DFT results

## Al(CH3) adsorbed on Al-terminated Al3Ta(110)
optB88-vdW//rev-vdW-DF2 results
remark: the same calculation in rev-vdW-DF2 missed its lab check
formation energy (against Al(s), CH4(g) and H2(g)): 0.58 eV

## GaN, rhodium replacing gallium (Rh_Ga), lowest-energy structure taken separately for each charge
DD-r2SCAN results
remark: not checked against measurements
transition level above valence band (0/-1): 2.20 eV
pressure coefficient of the transition level's height above the valence band (0/-1): 15 meV/GPa
pressure coefficient of the transition level's depth below the conduction band (0/-1): 23 meV/GPa

## one fluorine atom incorporated on the tantalum sublattice of TaSi2 at 4.2 Å below the silicon-terminated (10-12) face, off-site relaxation of F
rev-vdW-DF2 results
height of F above the clean surface's top atoms: -3.61 Å
displacement of F from the lattice site: 1.15 Å
distance from F to the nearest Si: 1.76 Å
Bader charge of F: -0.93 e
largest displacement of a host atom: 0.46 Å

## Ir (Fm-3m), Ti on Ir's site at the intrinsic stacking fault on (111)
r2SCAN results
Bader charge of Ti (on the site nearest the fault plane): 1.61 e
distance from Ti to its nearest atom (on the site nearest the fault plane): 2.69 Å
Bader charge of Ti (far from the fault): 1.61 e
distance from Ti to its nearest atom (far from the fault): 2.698 Å
relaxation volume (far from the fault): 0.4 Å³

## clean Mo(110) surface, reaction Mo(NtBu)2(NMe2)2 → Mo(NtBu)2(NMe2)* + NMe2* (Mo(NtBu)2(NMe2)2 = bis(tert-butylimido)bis(dimethylamido)molybdenum) at a full inhibitor layer of butanal (bound by butanal → C4H7O* + ½ H2; 5.9 per nm²), 1.54 nm² of surface per supercell
r2SCAN+rVV10 results
remark: not checked against measurements; a structure isn't fully relaxed; from a constrained structure, not a true saddle
transition-state energy (relative to the separated reactants): 4.75 eV
activation barrier (from the adsorbed state): 5.45 eV
shift of the transition-state energy by the inhibitor (inhibited less uninhibited surface, each at its best site): 9.41 eV

## BaIrIn4 (Pmma), r2SCAN-relaxed structure, b < c < a
HSE06 + Boltzmann transport with a constant mean free path results
remark: the same calculation in r2SCAN missed its lab check
apparent carrier density from the size of the mean Hall coefficient at 295 K: 0.591 ×10²² cm⁻³
Hall mobility at 295 K per nm of mean free path: 3.78 cm²/(V s)

## diffusion of the Co self-interstitial in bulk CoSi2
rev-vdW-DF2 results
remark: the same calculation in r2SCAN missed its lab check
migration barrier: 2.42 eV

## the gas-phase dissociative electron attachment e⁻ + NbCl3 → NbCl2⁻ + Cl
CCSD(T)//ωB97X-D3(BJ) results
remark: not checked against measurements; a ground state's spin is unsure
thermochemical threshold energy at 0 K: 2.88 eV

## pseudomorphic Nb/Pd(100)
r2SCAN+rVV10 results
remark: this method missed its lab check on wetting; the program warned about an electronic state; the slab's magnetism may be an artefact
energy per atom to add monolayer 3 from the unstrained bulk metal: 0.28 eV

## GaAs, migration of the Sn_Ga–V_Ga pair, path: the lowest for long-range travel, charge -2
HSE06 results
remark: a rival form or path lies close; the same calculation in r2SCAN missed its lab check
lowest principal value of the saddle's elastic dipole less the ground state's orientation average (positive if it expands the crystal): -3.2 eV
middle principal value of the saddle's elastic dipole less the ground state's orientation average (positive if it expands the crystal): 0.0 eV
highest principal value of the saddle's elastic dipole less the ground state's orientation average (positive if it expands the crystal): 5.5 eV

## bare amorphous InGaZnO4, surface O atom (bonded to Ga and In, and to Si of the adsorbate; 0.1 Å below the adsorbate-free surface's top heavy atom) beside intact adsorbed SiH3(NMe2), coverage 0.86 per nm²
r2SCAN ΔSCF on r2SCAN+rVV10 geometries results
remark: its lab check passed, but had no case like this; one small patch, and a learned potential made the glass; at best metastable, as a reacted form is lower
core-level O 1s binding energy (from the vacuum level of the adsorbate-free surface, calibrated to one measured line): 536.86 eV
core-level O 1s binding-energy shift (relative to the substrate's own line): 0.83 eV
initial-state part of the O 1s shift (relative to the substrate's own line): 0.42 eV
final-state (screening) part of the O 1s shift (relative to the substrate's own line): 0.41 eV

## gaseous W(NtBu)(NMe2), name: (tert-butylimido)(dimethylamido)tungsten
B2GP-PLYP-D3(BJ)//ωB97X-D3(BJ) results
remark: not checked against measurements; a ground state's spin is unsure
vertical ionization energy: 7.18 eV
adiabatic ionization energy: 5.84 eV
vertical electron affinity: 0.99 eV
adiabatic electron affinity: 1.10 eV
anion vertical detachment energy: 1.16 eV

## unsupported (101) thin film of I41/amd anatase TiO2 with a thickness of 4 metal-atom layers, pristine surfaces, ε_biaxial = -2%
one-shot HSE06 on r2SCAN+rVV10 orbitals and geometries results
remark: this method missed its lab check; the k-mesh can miss a band edge
ionisation energy (from the bulk band edge, mean of both faces): 8.34 eV

## midpoint configuration between AbC AcB and AbC BaC in antiparallel-stacked bilayer SnSe2, out-of-plane pressure of 4 GPa, stacking labeled bottom to top, anions in uppercase
LDA results
remark: not checked against measurements
energy (enthalpy) relative to AbC AcB stacking: 74.69 meV per unit cell
interlayer spacing between the facing atomic planes: 2.461 Å

## Cr + Nb system (two neutral atoms in free space), lowest-energy spin-unrestricted solution found
scalar-relativistic r2SCAN results
expectation value of S² (0.6 Å apart): 0.75
expectation value of S² (0.7 Å apart): 0.76
expectation value of S² (0.8 Å apart): 0.76
expectation value of S² (0.9 Å apart): 0.75
expectation value of S² (1 Å apart): 0.75
expectation value of S² (1.1 Å apart): 0.75

## near-interface V_N, Si3N4 on the polar faces of Al0.25Ga0.75N, 1.2 Å into the amorphous Si3N4 from interface 1, the metal face, (0001), of Al0.25Ga0.75N against Si3N4, total charge +2, reaction: H in the N vacancy → the vacancy + H on a nearby anion
r2SCAN results
remark: one path at one site in one model; a higher saddle may be missing; more than one step, with one saddle converged; the products have a lower arrangement; not checked against measurements
reverse barrier: 2.40 eV